Within SevenNet-0 (machine-learned potential), orthorhombic La2NiP (Pnma, no. 62) is found to have a lowest zone-center optical phonon frequency (negative if imaginary) of 42.85 cm^-1.

hexagonal MgMoN2 (P6_3mc, no. 186) was studied in PET-OMAD-S (machine-learned potential), where its lowest zone-center optical phonon frequency (negative if imaginary) equals -82.10 cm^-1.

tetragonal BaLiPt (P4/nmm, no. 129) was studied in SOGGA, where its lowest zone-center optical phonon frequency (negative if imaginary) equals 52.52 cm^-1.

Within MACE-MPA-0 (machine-learned potential), tetragonal Ta3Pt2 (I4/mmm, no. 139) is found to have a lowest zone-center optical phonon frequency (negative if imaginary) of 75.81 cm^-1.

YAg2In2 (I4/mmm) was studied in PBEsol, where its lowest zone-center optical phonon frequency (negative if imaginary) equals 66.93 cm^-1.

GePtS3Se (Pm) was studied in rev-vdW-DF2, where its lowest zone-center optical phonon frequency (negative if imaginary) equals 113.9 cm^-1.

CdMg2ZnS4 (P3m1) was studied in SevenNet-l3i5 (machine-learned potential), where its lowest zone-center optical phonon frequency (negative if imaginary) equals 40.88 cm^-1.

tetragonal Sc2Rh4Ag2B (I4/mmm, no. 139) was studied in MACE-MPA-0 (machine-learned potential), where its lowest zone-center optical phonon frequency (negative if imaginary) equals 64.85 cm^-1.

Within LDA, tetragonal ordered Cd0.2Hg0.8Se (I-4, no. 82) is found to have a lowest zone-center optical phonon frequency (negative if imaginary) of 29.60 cm^-1.

Within SevenNet-0 (machine-learned potential), orthorhombic Ir5Co (Cmmm, no. 65) is found to have a lowest zone-center optical phonon frequency (negative if imaginary) of 57.02 cm^-1.

Within PET-OMat-S (machine-learned potential), tetragonal CuMo8 (I4/mmm, no. 139) is found to have a lowest zone-center optical phonon frequency (negative if imaginary) of 87.10 cm^-1.

rhombohedral CdMgSeTe (R3m, no. 160) was studied in r2SCAN, where its lowest zone-center optical phonon frequency (negative if imaginary) equals 41.62 cm^-1.

Within HSE06, tetragonal Y3Ru2Pb (P4/mmm, no. 123) is found to have a lowest zone-center optical phonon frequency (negative if imaginary) of 57.42 cm^-1.

trigonal Pd2AuAgSn4 (P-3m1, no. 164) was studied in PBEsol, where its lowest zone-center optical phonon frequency (negative if imaginary) equals 53.89 cm^-1.

Within PET-OMat-S (machine-learned potential), triclinic NiPtAg12 (P-1, no. 2) is found to have a lowest zone-center optical phonon frequency (negative if imaginary) of 50.90 cm^-1.

cubic V6NiSn (Pm-3, no. 200) was studied in SevenNet-l3i5 (machine-learned potential), where its lowest zone-center optical phonon frequency (negative if imaginary) equals 128.1 cm^-1.

Within PET-OMat-S (machine-learned potential), hexagonal Nb3ZrSi2Sn2 (P-6m2, no. 187) is found to have a lowest zone-center optical phonon frequency (negative if imaginary) of 50.29 cm^-1.

triclinic C12H4F4Cl2Se2 (P-1, no. 2) was studied in rVV10 (remark: doubtful: the cell isn't fully relaxed), where its lowest zone-center optical phonon frequency (negative if imaginary) equals 30.25 cm^-1.

monoclinic Au8Zn2Tl (C2/m, no. 12) was studied in r2SCAN, where its lowest zone-center optical phonon frequency (negative if imaginary) equals 20.73 cm^-1.

Within PET-OMat-S+D3(BJ) (machine-learned potential), gray arsenic (-2.4% isotropic strain within the (0001) plane) (remark: doubtful: it relaxed to a cell whose proportions differ from the given one's by over 8%) is found to have a lowest zone-center optical phonon frequency (negative if imaginary) of 184.1 cm^-1.

Within SevenNet-l3i5 (machine-learned potential), monoclinic Mn3Mg3Se2Te4 (Cm, no. 8) is found to have a lowest zone-center optical phonon frequency (negative if imaginary) of 38.93 cm^-1.

orthorhombic lithium orthophosphate (Li3PO4) (Pnma, no. 62) was studied in PET-OMAD-S (machine-learned potential), where its lowest zone-center optical phonon frequency (negative if imaginary) equals 88.06 cm^-1.

Within PET-OMat-S (machine-learned potential), monoclinic Sr2AgMg (P2_1/m, no. 11) is found to have a lowest zone-center optical phonon frequency (negative if imaginary) of 43.10 cm^-1.

triclinic C12H12N2Te2 (P-1, no. 2) (at 2 GPa) was studied in rVV10, where its lowest zone-center optical phonon frequency (negative if imaginary) equals 51.61 cm^-1.